[rev-vdW-DF2] clean Al(111), ordered monolayer of the amine C10H6F17N (R-NH2 → RNH2*, R = 1H,1H,2H,2H-perfluorodecyl), areal density 2.42 nm⁻², 1-molecule supercell (remark: this kind of calculation missed its lab check; such changes were mostly too negative; a thicker slab binds a little more weakly): work function shift relative to the uncoated surface = -1.18 eV
[r2SCAN+rVV10 on rev-vdW-DF2 geometries] clean (101̄0) facet of GaN, ordered monolayer of the phosphonic acid C2H7O3P (R-PO(OH)2 → RPO3H* + H*, R = ethyl, H* on a surface anion), areal density 4.06 nm⁻², 2-molecule supercell (remark: this kind of calculation missed its lab check; such changes were mostly too negative; protons moved, so the layer isn't quite the equation's product): coating-induced vacuum level shift without band bending = 0.53 eV
[optB88-vdW on rev-vdW-DF2 geometries] bare TiN(100), ordered monolayer of the thiol C11H25NS (R-SH → RS* + ½ H2, R = 11-aminoundecyl), 4.48 molecules per nm², 2 per cell (remark: this kind of calculation missed its lab check; such changes were mostly too negative; noisy by about 0.05 eV): work function shift relative to the uncoated surface = 1.18 eV
[r2SCAN+rVV10 on rev-vdW-DF2 geometries] clean (110) facet of RuAl, ordered monolayer of the phosphonic acid C8H19O3P (R-PO(OH)2 → RPO3* + H2, R = octyl), areal density 3.19 nm⁻², 2-molecule supercell (remark: this kind of calculation missed its lab check; r2SCAN+rVV10's magnetism here may be an artefact; such changes were mostly too negative; the molecules pull a cation off the surface, and may etch it): work function shift relative to the uncoated surface = -1.22 eV
[rev-vdW-DF2] bare Ta(110), ordered monolayer of the phosphonic acid C12H11O3P (R-PO(OH)2 → RPO3H* + ½ H2, R = biphenyl-4-yl), 4.35 molecules per nm², 2 per cell (remark: this kind of calculation missed its lab check; such changes were mostly too negative): work function shift relative to the uncoated surface = -2.51 eV
[rev-vdW-DF2] bare Ni(111), ordered monolayer of the amine C4H11N (R-NH2 → RNH2*, R = butyl), 4.81 molecules per nm², 1 per cell (remark: this kind of calculation missed its lab check; such changes were mostly too negative): work function shift relative to the uncoated surface = -3.15 eV
[optB88-vdW on rev-vdW-DF2 geometries] hydroxylated wurtzite ZnO(0001), with 5.6 bridging OH per nm², ordered monolayer of the aminosilane C12H29NSi (O-H* + R-SiMe2(NMe2) → O-SiMe2R* + HNMe2, R = octyl), 2.77 molecules per nm², 1 per cell (remark: this kind of calculation missed its lab check; the polar slab has an unscreened field; such changes were mostly too negative): coating-induced vacuum level shift without band bending = 0.76 eV
[BEEF-vdW on rev-vdW-DF2 geometries] bare tetragonal SrTiO3(001), SrO-ended, ordered monolayer of the sulfonic acid C6H6O3S (R-SO3H → RSO3* + H*, R = phenyl, H* on a surface anion), areal density 2.2 nm⁻², 2-molecule supercell (remark: this kind of calculation missed its lab check; such changes were mostly too negative): coating-induced vacuum level shift without band bending = 1.59 eV
[r2SCAN+rVV10 on rev-vdW-DF2 geometries] clean Ir(111), ordered monolayer of the phosphonic acid C8H19O3P (R-PO(OH)2 → RPO3* + H2, R = octyl), areal density 3.93 nm⁻², 1-molecule supercell (remark: this kind of calculation missed its lab check; such changes were mostly too negative): work function shift relative to the uncoated surface = -1.60 eV
[rev-vdW-DF2] clean (100) facet of MgO, ordered monolayer of the amine C10H6F17N (R-NH2 → RNH2*, R = 1H,1H,2H,2H-perfluorodecyl), areal density 2.84 nm⁻², 1-molecule supercell (remark: this kind of calculation missed its lab check; such changes were mostly too negative): coating-induced vacuum level shift without band bending = -0.52 eV
[optB88-vdW on rev-vdW-DF2 geometries] bare NiAl(110), ordered monolayer of the phosphonic acid C11H25O4P (R-PO(OH)2 → RPO3H* + ½ H2, R = 11-hydroxyundecyl), 4.33 molecules per nm², 1 per cell (remark: this kind of calculation missed its lab check; such changes were mostly too negative; noisy by about 0.05 eV): work function shift relative to the uncoated surface = -1.81 eV
[BEEF-vdW on rev-vdW-DF2 geometries] clean Pt(111), ordered monolayer of the phosphonic acid C6H6F9O3P (R-PO(OH)2 → RPO3H* + ½ H2, R = 1H,1H,2H,2H-perfluorohexyl), areal density 2.5 nm⁻², 1-molecule supercell (remark: this kind of calculation missed its lab check; such changes were mostly too negative): work function shift relative to the uncoated surface = -0.08 eV
[rev-vdW-DF2] clean (101̄0) facet of AlN, ordered monolayer of the amine C4H11N (R-NH2 → RNH2*, R = butyl), areal density 4.32 nm⁻², 2-molecule supercell (remark: this kind of calculation missed its lab check; such changes were mostly too negative; protons moved, so the layer isn't quite the equation's product): coating-induced vacuum level shift without band bending = -0.40 eV
[optB88-vdW on rev-vdW-DF2 geometries] unpassivated (110) face of rutile-structured SnO₂, ordered monolayer of the carboxylic acid C13H10O2 (R-COOH → RCOO* + H*, R = biphenyl-4-yl, H* on a surface anion), areal density 3.11 nm⁻², 2-molecule supercell (remark: this kind of calculation missed its lab check; sensitive to the slab's thickness; such changes were mostly too negative): coating-induced vacuum level shift without band bending = -2.12 eV
[BEEF-vdW on rev-vdW-DF2 geometries] adsorbate-free θ-phase TaN(0001) with Ta as the top layer, ordered monolayer of the phosphonic acid C18H39O3P (R-PO(OH)2 → RPO3H* + ½ H2, R = octadecyl), areal density 4.48 nm⁻², 1-molecule supercell (remark: this kind of calculation missed its lab check; such changes were mostly too negative): work function shift relative to the uncoated surface = -3.33 eV
[optB88-vdW on rev-vdW-DF2 geometries] hydroxylated m-HfO₂(1̄11) (terminal OH: 2.3 per nm², bridging OH: 2.3 per nm²), ordered monolayer of the silanetriol C4H12O3Si (O-H* + R-Si(OH)3 → O-Si(OH)2R* + H2O, R = butyl), areal density 4.58 nm⁻², 2-molecule supercell (remark: this kind of calculation missed its lab check; such changes were mostly too negative; the silanes aren't cross-linked): coating-induced vacuum level shift without band bending = -1.00 eV
[BEEF-vdW on rev-vdW-DF2 geometries] bare Rh(111), ordered monolayer of the alkyne C12H5F17 (R-C≡CH → RCC* + ½ H2, R = 1H,1H,2H,2H-perfluorodecyl), 3.22 molecules per nm², 2 per cell (remark: this kind of calculation missed its lab check; such changes were mostly too negative): work function shift relative to the uncoated surface = 0.22 eV
[BEEF-vdW on rev-vdW-DF2 geometries] OH-terminated α-Al₂O₃(0001) with a bridging OH density of 15.3 nm⁻², ordered monolayer of the aminosilane C10H12F5NSi (O-H* + R-SiMe2(NMe2) → O-SiMe2R* + HNMe2, R = pentafluorophenyl), areal density 2.04 nm⁻², 2-molecule supercell (remark: this kind of calculation missed its lab check; such changes were mostly too negative): coating-induced vacuum level shift without band bending = 1.01 eV
[optB88-vdW on rev-vdW-DF2 geometries] adsorbate-free β-phase Ga₂O₃(010), ordered monolayer of the amine C4H11N (R-NH2 → RNH2*, R = butyl), areal density 2.91 nm⁻², 2-molecule supercell (remark: this kind of calculation missed its lab check; such changes were mostly too negative; includes a rearrangement of the surface): coating-induced vacuum level shift without band bending = -1.74 eV
[optB88-vdW on rev-vdW-DF2 geometries] unpassivated (110) face of rutile-structured TiO₂, ordered monolayer of the sulfonic acid C4H10O3S (R-SO3H → RSO3* + H*, R = butyl, H* on a surface anion), areal density 5.23 nm⁻², 2-molecule supercell (remark: this kind of calculation missed its lab check; sensitive to the slab's thickness; such changes were mostly too negative; not every molecule is bonded to the surface; protons moved, so the layer isn't quite the equation's product): coating-induced vacuum level shift without band bending = -1.29 eV
[r2SCAN+rVV10 on rev-vdW-DF2 geometries] Si(111), with one OH on each top Si atom, ordered monolayer of the aminosilane C10H17NSi (O-H* + R-SiMe2(NMe2) → O-SiMe2R* + HNMe2, R = phenyl), 3.13 molecules per nm², 2 per cell (remark: this kind of calculation missed its lab check; such changes were mostly too negative; includes a rearrangement of the surface): coating-induced vacuum level shift without band bending = -0.26 eV
[BEEF-vdW on rev-vdW-DF2 geometries] unpassivated (110) face of rutile-structured GeO₂, ordered monolayer of the amine C6H7N (R-NH2 → RNH2*, R = phenyl), areal density 2.8 nm⁻², 1-molecule supercell (remark: this kind of calculation missed its lab check; sensitive to the slab's thickness; such changes were mostly too negative): coating-induced vacuum level shift without band bending = -2.32 eV
[rev-vdW-DF2] clean (100) facet of TiC, ordered monolayer of the carboxylic acid C13H26O2 (R-COOH → RCOO* + ½ H2, R = dodecyl), areal density 3.57 nm⁻², 1-molecule supercell (remark: this kind of calculation missed its lab check; such changes were mostly too negative): work function shift relative to the uncoated surface = -0.41 eV